DFT results

[r2SCAN, from the optical spectrum] fluorite-type CuAl₂: plasma frequency of the conduction electrons = 8.18 eV